Calculated properties

Crystal	Case	Theory	C–S separation at the saddle point for the bond that breaks [Å]	Lower bound on the magnitude of the imaginary vibrational frequency at the transition state [1/cm]
clean (100) surface of TiN	reaction PhSH → SH* + C6H5* (PhSH = benzenethiol), lateral cell area: 1.16 nm²	r2SCAN+rVV10	2.26	228